Computed values

Formula & Space group & Theory & Computed band gap [eV] \\
\hline
PdAu & Pm-3m & DFT-PBE & 0.00 \\